DFT results

Formula & Case & Theory & Remark & Transition-state energy relative to the initial state, excluding zero-point energy [eV] \\
\hline
F out-diffusion at the Rh(100) surface & F coverage 10.4 atoms/nm² (6 per cell), most weakly bound atom moving from its most stable subsurface site (depth ≤ 2.15 Å) to its most stable surface site, the rest staying adsorbed & RPBE on rescaled rev-vdW-DF2 geometries & not checked against measurements; metastable, as a structure with another adatom moved lies lower; the saddle leads to a state with another adatom moved; not the effective barrier, as the route passes a lower minimum that would trap the atom & -0.02 \\
H diffusion into the Co/Si-terminated CoSi(100) surface & 10.3 hydrogen adatoms per square nanometer (8 per cell), all left on the surface but the most weakly bound, which moves from its best buried site no deeper than 2.15 Å to its best site 2.15 to 4.3 Å deep & BEEF-vdW on rescaled rev-vdW-DF2 geometries & not checked against measurements; metastable, as a structure with two adatoms bonded lies lower; a lower minimum on the outer side makes the barrier from there higher; not the effective barrier, as the route passes a lower minimum that would trap the atom & 0.54 \\
outward diffusion of O at the Pd(111) surface & 1.7 O atoms/nm², from its most stable site 2.15 to 4.3 Å deep to that up to 2.15 Å deep & r²SCAN+rVV10 on rescaled rev-vdW-DF2 geometries & not checked against measurements; not the effective barrier, as the route passes a lower minimum that would trap the atom & 1.06 \\
outward B diffusion at NiSi(010) (Ni/Si termination) & b<a<c, 1.7 B/nm², from the preferred site 2.15–4.3 Å below the surface up to the preferred site no deeper than 2.15 Å & BEEF-vdW on rescaled rev-vdW-DF2 geometries & not checked against measurements; the saddle leads to a state with a displaced host atom; not the effective barrier, as the route passes a lower minimum that would trap the atom & 0.30 \\